Simulation summary

r²SCAN+rVV10 gives Al adatom on free-standing monolayer h-BN (remark: not checked against measurements) a binding energy of the free neutral atom to the sheet (positive if bound) of 0.30 eV.
DFT-HSE06 predicts that a single Ru atom adsorbed on a suspended 2H-MoTe₂ monolayer (remark: the same atoms are lower as another defect; not checked against measurements) has a binding energy of the free neutral atom to the sheet (positive if bound) of 1.86 eV.
r²SCAN+rVV10 predicts that a single H atom adsorbed on a suspended 2H-MoS₂ monolayer (remark: not checked against measurements) has a binding energy of the free neutral atom to the sheet (positive if bound) of 0.76 eV.
r²SCAN+rVV10 gives a single N atom adsorbed on a suspended 2H-MoSe₂ monolayer (remark: the same atoms are lower as another defect; not checked against measurements) a binding energy of the free neutral atom to the sheet (positive if bound) of 0.46 eV.
rev-vdW-DF2 predicts that a single Te atom adsorbed on a suspended 2H-WTe₂ monolayer (remark: not checked against measurements) has a binding energy of the free neutral atom to the sheet (positive if bound) of 1.45 eV.
rev-vdW-DF2 predicts that an adatom of Al on free-standing monolayer 1T-PtS2 (remark: the same atoms are lower as another defect; not checked against measurements) has a binding energy of the free neutral atom to the sheet (positive if bound) of 2.20 eV.
r²SCAN+rVV10 predicts that Ga_ad on free-standing ML GaSe (remark: not checked against measurements) has a binding energy of the free neutral atom to the sheet (positive if bound) of 0.82 eV.
DFT-HSE06 predicts that an adatom of O on free-standing monolayer GeSe (puckered) (remark: the same atoms are lower as another defect; not checked against measurements) has a binding energy of the free neutral atom to the sheet (positive if bound) of 3.88 eV.
r²SCAN+rVV10 gives an adsorbed hydrogen atom on a freestanding β-Sb monolayer (remark: not checked against measurements) a binding energy of the free neutral atom to the sheet (positive if bound) of 1.25 eV.
DFT-HSE06 gives an adatom of Pd on free-standing pentagonal monolayer PdSe₂ (remark: not checked against measurements) a binding energy of the free neutral atom to the sheet (positive if bound) of 1.88 eV.
DFT-HSE06 predicts that an adatom of K on free-standing monolayer 1T-PtSe2 (remark: depends on the cell's size; not checked against measurements) has a binding energy of the free neutral atom to the sheet (positive if bound) of 1.76 eV.
DFT-HSE06 gives Bi adatom defect on a suspended 1T-SnSe₂ monolayer (remark: depends on the cell's size; not checked against measurements) a binding energy of the free neutral atom to the sheet (positive if bound) of 1.45 eV.
r²SCAN+rVV10 predicts that Te_ad on free-standing ML GaTe (remark: not checked against measurements) has a binding energy of the free neutral atom to the sheet (positive if bound) of 1.14 eV.
rev-vdW-DF2 predicts that a single K atom adsorbed on a suspended 2H-WSe₂ monolayer (remark: depends on the cell's size; not checked against measurements) has a binding energy of the free neutral atom to the sheet (positive if bound) of 1.08 eV.
r²SCAN+rVV10 gives Fe interstitial within a freestanding 1T-SnS₂ monolayer (remark: the same atoms are lower as another defect; not checked against measurements) a binding energy of the free neutral atom to the sheet (positive if bound) of 3.20 eV.